Q: What does PBE+rVV10L give for a neutral B interstitial in Be in P63/mmc (72-atom cell, from the pure elements) (remark: doubtful: it includes the strain energy of another functional's geometry)?
A: The formation energy is 3.66 eV.

Q: What does GGA-PBEsol give for the (001) surface of InScO3 in C2/m (6.6 Å film)?
A: The ionization potential is 6.53 eV.

Q: What does GGA-PBE give for SnGe₄C in P3m1?
A: The mean atomic volume is 22.5 Å³ per atom.

Task: estimate the DFT-LDA result for Ga₃Te₂Se in C2/m.
Answer: mean atomic volume 27.7 Å³ per atom